First-principles data

Calculations on the complex formed by a C atom occupying an O lattice site and a Cu interstitial in α-quartz O2Si (charge +2, spin 1/2, about C1 symmetry, nucleus: Cu with 2 O at 1.86 to 1.89 Å and 1 C at 2.11 Å, part of the defect, 2.11 Å from the atom with the most spin) with DFT-HSE06 (remark: transition-metal guests' couplings missed their lab check; may be spin-contaminated; much of the isotropic part may be the PAW potential's error; the orbital term is left out, and may be large) yield a principal value of A(⁶³Cu) closest to zero of 17.4 MHz, a ⁶³Cu principal hyperfine coupling constant (intermediate in magnitude) of 417 MHz, a principal copper-63 hyperfine component of greatest magnitude of 741 MHz and a core spin-polarization contribution to A_iso(⁶³Cu) of 154 MHz.
Calculations on the complex formed by substitutional Sn and a Cu interstitial in Si (charge 0, spin 1/2, about C2v symmetry, nucleus: Cu with 9 Si at 2.44 to 2.79 Å and 1 Sn at 2.77 Å, part of the defect and with the most spin) with DFT-HSE06 (remark: transition-metal guests' couplings missed their lab check; probably depends on the cell's size) yield a principal value of A(⁶³Cu) closest to zero of 1355 MHz, a ⁶³Cu principal hyperfine coupling constant (intermediate in magnitude) of 1356 MHz, a principal copper-63 hyperfine component of greatest magnitude of 1356 MHz and a core spin-polarization contribution to A_iso(⁶³Cu) of 9.04 MHz.